| Crystal | Symmetry | Functional | Result | expt. |
|---|---|---|---|---|
| smithsonite (ZnCO3) | R-3c | r2SCANh | calculated band gap 5.5 eV | - |
| NiAs-type AuSn | - | LAK | lattice constant a 4.472 Å; lattice constant c 5.817 Å | a = 4.322, c = 5.523 Å (hP4) |
| black orthorhombic cesium lead triiodide | - | PBE0 | calculated band gap 3.0 eV | - |
| honeycomb sodium iridate | - | DFT (r2SCAN) | volume 11 Å³/atom | - |